Computed values

- SiO₂-Al₂O₃-P₂O₅ glass (molar ratio 62.1:22.1:15.9): r2SCAN+rVV10 (remark: a learned potential made the glass; this method failed its lab check; its conductivities tend to be low) thermal conductivity (Allen-Feldman, 100 K) 0.447 W/m-K, thermal conductivity (Allen-Feldman, 150 K) 0.616 W/m-K, thermal conductivity (Allen-Feldman, 200 K) 0.734 W/m-K, thermal conductivity (Allen-Feldman, 250 K) 0.820 W/m-K, thermal conductivity (Allen-Feldman, 400 K) 0.976 W/m-K, thermal conductivity (Allen-Feldman, 500 K) 1.03 W/m-K
- SnO₂-Al₂O₃-ZnO glass (molar ratio 69.1:21.2:9.7): r2SCAN+rVV10 (remark: a learned potential made the glass; this method failed its lab check; its conductivities tend to be low) thermal conductivity (Allen-Feldman, 100 K) 0.419 W/m-K, thermal conductivity (Allen-Feldman, 150 K) 0.589 W/m-K, thermal conductivity (Allen-Feldman, 200 K) 0.715 W/m-K, thermal conductivity (Allen-Feldman, 250 K) 0.806 W/m-K, thermal conductivity (Allen-Feldman, 400 K) 0.956 W/m-K, thermal conductivity (Allen-Feldman, 500 K) 1.00 W/m-K